Simulation summary

compound & symmetry & theory & result \\
\hline
B$_2$Mg$_2$Rh$_5$Zn & P4/mbm & r2SCAN meta-GGA & color coordinate L* 76; a* -1; CIELAB b* 3; metric chroma C*$_{ab}$ 3 \\
FrFeS$_{2}$ & C2/c, #15 & r2SCAN+rVV10 & hull distance 0.0 meV per atom; density 4.76 g cm⁻³; formation enthalpy with spin-orbit coupling -1.062 eV/atom \\
Sr2PtCuAl4 & Amm2 & r2SCAN meta-GGA & stiffness coefficient c$_{44}$ 28.6 GPa; stiffness coefficient c$_{55}$ 30.7 GPa; stiffness coefficient c$_{66}$ 64.8 GPa \\
CuAuZn$_{2}$ & Pmmn, #59 & r2SCAN meta-GGA & worst-axis resistivity scaling figure of merit ρ$_{0}$ × λ 9.37 ×10⁻¹⁶ Ω m² \\